We ran r²SCAN shifted to the HSE06 gap on SrLaCuS3 (Cmcm) and found that its calculated absorption onset energy minus bandgap is 0.49 eV, its photon energy at which the direct absorption coefficient reaches 10 μm⁻¹ is 3.85 eV, its direct-transition absorption coefficient α(589 nm) is 0.00 per μm and its theoretical maximum power conversion efficiency of a 0.5 μm thick solar cell from direct absorption is 5.7 %. When C₁₈H₁₂CuIN₆S₂ (P1̄) is calculated with r²SCAN+rVV10 shifted to the HSE06 gap, the calculated absorption onset energy minus bandgap is 0.02 eV, the photon energy at which the direct absorption coefficient reaches 10 μm⁻¹ is 4.35 eV, the direct-transition absorption coefficient α(589 nm) is 1.4 per μm and the theoretical maximum power conversion efficiency of a 0.5 μm thick solar cell from direct absorption is 17.6 %. When Li3CrU2S6 (P-1) is calculated with r²SCAN shifted to the HSE06 gap, the calculated absorption onset energy minus bandgap is 0.20 eV, the photon energy at which the direct absorption coefficient reaches 10 μm⁻¹ is 0.94 eV, the direct-transition absorption coefficient α(589 nm) is 15 per μm and the theoretical maximum power conversion efficiency of a 0.5 μm thick solar cell from direct absorption is 20.6 %. We ran r²SCAN+rVV10 shifted to the HSE06 gap on lead sulfide (P2₁/m) and found that its calculated absorption onset energy minus bandgap is 0.30 eV, its photon energy at which the direct absorption coefficient reaches 10 μm⁻¹ is 2.65 eV, its direct-transition absorption coefficient α(589 nm) is 2.9 per μm and its theoretical maximum power conversion efficiency of a 0.5 μm thick solar cell from direct absorption is 23.6 %. When PbCePa₂O₈ (I4̄m2) is calculated with r²SCAN shifted to the HSE06 gap, the calculated absorption onset energy minus bandgap is 0.25 eV, the photon energy at which the direct absorption coefficient reaches 10 μm⁻¹ is 3.29 eV, the direct-transition absorption coefficient α(589 nm) is 5.2 per μm and the theoretical maximum power conversion efficiency of a 0.5 μm thick solar cell from direct absorption is 25.2 %. When TlP₂ (P2₁/c) is calculated with r²SCAN shifted to the HSE06 gap + SOC, the calculated absorption onset energy minus bandgap is 0.37 eV, the photon energy at which the direct absorption coefficient reaches 10 μm⁻¹ is 1.70 eV, the direct-transition absorption coefficient α(589 nm) is 24 per μm and the theoretical maximum power conversion efficiency of a 0.5 μm thick solar cell from direct absorption is 11.7 %. When Sr₂P₃ (P2₁/c) is calculated with r²SCAN+rVV10 shifted to the HSE06 gap, the calculated absorption onset energy minus bandgap is 0.13 eV, the photon energy at which the direct absorption coefficient reaches 10 μm⁻¹ is 2.06 eV, the direct-transition absorption coefficient α(589 nm) is 11 per μm and the theoretical maximum power conversion efficiency of a 0.5 μm thick solar cell from direct absorption is 24.6 %. We ran r²SCAN shifted to the HSE06 gap on BaY(PO₄)₂ (C2/m) and found that its calculated absorption onset energy minus bandgap is 0.28 eV, its photon energy at which the direct absorption coefficient reaches 10 μm⁻¹ is 2.18 eV, its direct-transition absorption coefficient α(589 nm) is 0.94 per μm and its theoretical maximum power conversion efficiency of a 0.5 μm thick solar cell from direct absorption is 16.5 %. When CdZnSe2 (P3m1) is calculated with r²SCAN+rVV10 shifted to the HSE06 gap, the calculated absorption onset energy minus bandgap is 0.06 eV, the photon energy at which the direct absorption coefficient reaches 10 μm⁻¹ is 3.42 eV, the direct-transition absorption coefficient α(589 nm) is 3.2 per μm and the theoretical maximum power conversion efficiency of a 0.5 μm thick solar cell from direct absorption is 25.1 %. When Na₂SiAs₂ (Ibam) is calculated with r²SCAN shifted to the HSE06 gap, the calculated absorption onset energy minus bandgap is 0.73 eV, the photon energy at which the direct absorption coefficient reaches 10 μm⁻¹ is 2.39 eV, the direct-transition absorption coefficient α(589 nm) is 2.5 per μm and the theoretical maximum power conversion efficiency of a 0.5 μm thick solar cell from direct absorption is 14.3 %. We ran r²SCAN shifted to the HSE06 gap on Ca3Ge2P4 (P21/c) and found that its calculated absorption onset energy minus bandgap is 0.64 eV, its photon energy at which the direct absorption coefficient reaches 10 μm⁻¹ is 2.34 eV, its direct-transition absorption coefficient α(589 nm) is 2.4 per μm and its theoretical maximum power conversion efficiency of a 0.5 μm thick solar cell from direct absorption is 15.3 %. We ran r²SCAN shifted to the HSE06 gap on MgCdIn4S8 (R3m) and found that its calculated absorption onset energy minus bandgap is 0.27 eV, its photon energy at which the direct absorption coefficient reaches 10 μm⁻¹ is 3.26 eV, its direct-transition absorption coefficient α(589 nm) is 1.6 per μm and its theoretical maximum power conversion efficiency of a 0.5 μm thick solar cell from direct absorption is 19.2 %. When Sb₂TeSe₂ (R3m) is calculated with r²SCAN shifted to the HSE06 gap + SOC, the calculated absorption onset energy minus bandgap is 0.10 eV, the photon energy at which the direct absorption coefficient reaches 10 μm⁻¹ is 1.01 eV, the direct-transition absorption coefficient α(589 nm) is 70 per μm and the theoretical maximum power conversion efficiency of a 0.5 μm thick solar cell from direct absorption is 5.2 %. When Ba2AlSbTe5 (Pnma) is calculated with r²SCAN+rVV10 shifted to the HSE06 gap, the calculated absorption onset energy minus bandgap is 0.04 eV, the photon energy at which the direct absorption coefficient reaches 10 μm⁻¹ is 2.44 eV, the direct-transition absorption coefficient α(589 nm) is 1.7 per μm and the theoretical maximum power conversion efficiency of a 0.5 μm thick solar cell from direct absorption is 20.6 %. When Ca₂RhSnO₆ (P2₁/c) is calculated with r²SCAN shifted to the HSE06 gap, the calculated absorption onset energy minus bandgap is 0.05 eV, the photon energy at which the direct absorption coefficient reaches 10 μm⁻¹ is 1.81 eV, the direct-transition absorption coefficient α(589 nm) is 44 per μm and the theoretical maximum power conversion efficiency of a 0.5 μm thick solar cell from direct absorption is 24.3 %. When K₂Na₂HgSb₂ (R3̄m) is calculated with r²SCAN+rVV10 shifted to the HSE06 gap, the calculated absorption onset energy minus bandgap is 0.48 eV, the photon energy at which the direct absorption coefficient reaches 10 μm⁻¹ is 2.50 eV, the direct-transition absorption coefficient α(589 nm) is 3.0 per μm and the theoretical maximum power conversion efficiency of a 0.5 μm thick solar cell from direct absorption is 20.9 %.